Calculated properties

r2SCAN+rVV10 run on glassy Ta3N5, reaction Ta-N + HCl → Ta-Cl + H-N of one molecule with one Ta-N bond, product state at one 2 Å bond chosen for a low-energy transition state, attacked Ta bonded to 5 N, leaving N bonded to 3 Ta at 113° and 137° to that bond (remark: a learned potential made the glass; other bonds change too; the molecule splits at another bond first; the attacked bond doesn't fully break) finished: Bader atomic charge Q of the attacked tantalum centre = 2.56 e, q_Bader(leaving N) = -1.56 e, Bader effective charge of the Cl atom originating from the molecule = -0.64 e, net Bader charge on the transferring H = 0.46 e